The point defect Ru_Zr in monoclinic ZrO₂ (charge -1, spin 1/2, about C1 symmetry, nucleus: Zr with 7 O at 2.05 to 2.29 Å, 3.33 Å from the atom with the most spin) was studied in DD-PBE0 on HSE06 geometries (remark: not checked against measurements), where its quadrupolar coupling constant of ⁹¹Zr equals -26.4 MHz.
Si on Hf's site next to Si on Hf's site in HfZrO4 (space group Pc) (polar orthorhombic phase, Hf and Zr in alternate (001) planes, charge -1, spin 1/2, about C1 symmetry, nucleus: Zr with 8 O at 2.15 to 2.62 Å, with the most spin) was studied in r2SCAN on HSE06 geometries (remark: not checked against measurements; this charge is never the stable one), where its quadrupolar coupling constant of ⁹¹Zr equals 47.4 MHz.